First-principles data

| Formula | Space group | Theory | Bulk modulus B_0 [GPa] | expt. |
|---|---|---|---|---|
| gallium aluminum oxide GaAl3O6 | #8 | r²SCAN | 199 | - |
| yttrium silicide YSi | #63 | r²SCAN | 89 | - |
| calcium manganese nitride Ca2MnN2 | #12 | r²SCAN | 85 | - |
| LaAl(CN2)3 | #161 | r²SCAN | 70 | - |
| defect chalcopyrite ZnAl2Te4 | - | r²SCAN+rVV10 | 37 | - |
| Na2PdSnSe4 | I4/mcm | r²SCAN | 28 | - |
| Ba6Zn2MnHfMo2O18 | Immm | r²SCAN+U | 141 | - |
| Mg2RuAl intermetallic | #99 | r²SCAN | 74 | - |
| Sc2HfFe5Co intermetallic | #166 | r²SCAN | 134 | - |
| Fe2NiPt2Cu intermetallic | #43 | r²SCAN | 207 | - |
| lutetium indium hafnium nitride Lu15In4HfN20 | #160 | r²SCAN | 191 | - |
| lutetium hafnium tantalum nitride LuHf2Ta4N8 | #63 | r²SCAN | 278 | - |
| CuInTe2 | I-42d | r²SCAN+rVV10 | 52 | bulk modulus = 45.4 GPa (chalcopyrite) |
| YMg5Ge | I4/mmm | r²SCAN | 51 | - |
| RuZn intermetallic | #166 | r²SCAN | 169 | - |
| HfPt5In2 intermetallic | #139 | r²SCAN | 196 | - |